With HSE06, we obtain for a neutral missing selenium atom (V_{Se}) (site 5 of 5) in Mg1 S1 Se7 Zn7 (Cm) (vs. pure elements, 32 atoms/cell) (remark: doubtful: it includes the strain energy of another functional's geometry) a defect formation enthalpy ΔHf of 3.7 eV.